According to r²SCAN+rVV10 with HSE06 band edges, a vacancy on the silicon sublattice in La$_3$CuSiSe$_7$ (No. 173) (remark: further charges may be stable) has a unpaired electrons (charge +1) of 1, a unpaired electrons (charge 0) of 0.00, a unpaired electrons (charge -2) of 0.00 and a unpaired electrons (charge -4) of 0.00. At the r²SCAN+rVV10 with HSE06 band edges level, a nitrogen-on-tellurium substitution in ordered Cd$_{0.8}$Zn$_{0.2}$Te (No. 160) (site 3a at 0 0 0.95, in the growth that favours it most) shows a formation energy with Fermi level in mid gap of 2.58 eV.